DFT results

[PBEsol] VIr2Rh [P4/mmm]: frequency of the lowest Γ-point optical mode (negative values denote imaginary frequencies) = 125.8 cm-1
[PBEsol] BaSrCdAs2 [Cmc21]: frequency of the lowest Γ-point optical mode (negative values denote imaginary frequencies) = 61.42 cm-1
[PET-OMat-S+D3(BJ) (machine-learned potential)] CsSnSb [R3m]: frequency of the lowest Γ-point optical mode (negative values denote imaginary frequencies) = 50.88 cm-1
[PBEsol] AgGaCl3Br [P1]: frequency of the lowest Γ-point optical mode (negative values denote imaginary frequencies) = 25.90 cm-1, average ε∞ = 3.138, long-wavelength refractive index n∞ averaged over polarisation directions = 1.772
[r2SCAN+D3(BJ)] NbWSSe3 [P3m1], at p = 8 GPa: frequency of the lowest Γ-point optical mode (negative values denote imaginary frequencies) = 37.61 cm-1
[SevenNet-0 (machine-learned potential)] Mn5Al2 [R-3m]: frequency of the lowest Γ-point optical mode (negative values denote imaginary frequencies) = 27.32 cm-1
[PBEsol] HfGeSe4 [I41/a]: frequency of the lowest Γ-point optical mode (negative values denote imaginary frequencies) = 50.90 cm-1
[SevenNet-0+D3(BJ) (machine-learned potential)] Sr6SnGeNF [F-43m]: frequency of the lowest Γ-point optical mode (negative values denote imaginary frequencies) = -34.71 cm-1
[PET-OMAD-S (machine-learned potential)] HfZr4Cu [P4/mmm]: frequency of the lowest Γ-point optical mode (negative values denote imaginary frequencies) = 62.19 cm-1
[PBEsol] Ti4V [I4/m]: frequency of the lowest Γ-point optical mode (negative values denote imaginary frequencies) = -49.47 cm-1
[MACE-MPA-0 (machine-learned potential)] CoNi5 [P4/mmm]: frequency of the lowest Γ-point optical mode (negative values denote imaginary frequencies) = 111.4 cm-1
[r2SCAN] HfPtGa [P63/mmc]: frequency of the lowest Γ-point optical mode (negative values denote imaginary frequencies) = 36.96 cm-1
[SevenNet-l3i5 (machine-learned potential)] Be2HgZnS4 [Cm]: frequency of the lowest Γ-point optical mode (negative values denote imaginary frequencies) = 43.16 cm-1
[LDA] Be4Se3O [P-43m], +2% strain along [110], no Poisson relaxation: frequency of the lowest Γ-point optical mode (negative values denote imaginary frequencies) = 145.5 cm-1, average ε∞ = 6.131, long-wavelength refractive index n∞ averaged over polarisation directions = 2.476
[rVV10] Sn3S5Se [P31m], (0001)-plane biaxial strain: +1.5%: frequency of the lowest Γ-point optical mode (negative values denote imaginary frequencies) = 61.45 cm-1
[EAM (force field)] Pt3Ni2Au [P4/mmm]: frequency of the lowest Γ-point optical mode (negative values denote imaginary frequencies) = 52.21 cm-1
[HSE06] ordered MgGe0.5Sn0.5 [I4/mmm]: frequency of the lowest Γ-point optical mode (negative values denote imaginary frequencies) = 48.48 cm-1
[r2SCAN] WO2 [Fm-3m], -0.5% biaxial strain in the (001) plane: frequency of the lowest Γ-point optical mode (negative values denote imaginary frequencies) = -230.6 cm-1
[r2SCAN] ordered Si0.4375Ge0.5625 [P3m1]: frequency of the lowest Γ-point optical mode (negative values denote imaginary frequencies) = 39.46 cm-1
[PET-OMAD-S (machine-learned potential)] Cu2CdGeS2Se2 [Fmm2], -3.6% (001) biaxial strain, out-of-plane dimension fixed: frequency of the lowest Γ-point optical mode (negative values denote imaginary frequencies) = 31.34 cm-1
[MACE-MPA-0 (machine-learned potential)] Sc3Cu2 [I4/mmm], at p = 4 GPa: frequency of the lowest Γ-point optical mode (negative values denote imaginary frequencies) = 115.7 cm-1
[HSE06] In2Ga4NP4As [P1], (100)-plane biaxial strain: -0.5%: frequency of the lowest Γ-point optical mode (negative values denote imaginary frequencies) = 69.70 cm-1
[MACE-MPA-0 (machine-learned potential)] Ag3GaP2O8 [C2/m]: frequency of the lowest Γ-point optical mode (negative values denote imaginary frequencies) = -77.33 cm-1
[HSE06] HfCuSi2 [P4/nmm], (001)-plane biaxial strain: +2.4%: frequency of the lowest Γ-point optical mode (negative values denote imaginary frequencies) = 102.7 cm-1
[PBEsol] Ni6Cu2C [Fm-3m]: frequency of the lowest Γ-point optical mode (negative values denote imaginary frequencies) = 122.2 cm-1, electron-phonon mass enhancement parameter λ = 0.047, electronic MFP λe (T = 300 K) = 30.14 nm
[PET-OMAD-S (machine-learned potential)] ordered Sn0.2Si0.3Ge0.5 [R3m], +0.75% [0001]/[1-100] shear strain: frequency of the lowest Γ-point optical mode (negative values denote imaginary frequencies) = 31.72 cm-1
[SOGGA11] BaSiN2 [I-42d], +0.8% biaxial strain in the (110) plane: frequency of the lowest Γ-point optical mode (negative values denote imaginary frequencies) = 80.08 cm-1, average ε∞ = 5.952, long-wavelength refractive index n∞ averaged over polarisation directions = 2.440
[PET-OMAD-S (machine-learned potential)] BaPb2Te3 [P-3m1]: frequency of the lowest Γ-point optical mode (negative values denote imaginary frequencies) = 42.09 cm-1
[PET-OMAD-S+D3(BJ) (machine-learned potential)] BaBi2O4 [C2/m], +2.4% biaxial strain in the (100) plane: frequency of the lowest Γ-point optical mode (negative values denote imaginary frequencies) = 40.86 cm-1
[SevenNet-l3i5 (machine-learned potential)] Ta7Mo [Cmmm]: frequency of the lowest Γ-point optical mode (negative values denote imaginary frequencies) = 75.10 cm-1
[PBEsol] AlNbO4 [F-43m], at 4 GPa: frequency of the lowest Γ-point optical mode (negative values denote imaginary frequencies) = -104.5 cm-1, average ε∞ = 2.314, long-wavelength refractive index n∞ averaged over polarisation directions = 1.521, Δn (ne − no) = 0.000
[HISS] NiCoO2 [R-3m], (0001)-plane biaxial strain: +3.6%: frequency of the lowest Γ-point optical mode (negative values denote imaginary frequencies) = 205.0 cm-1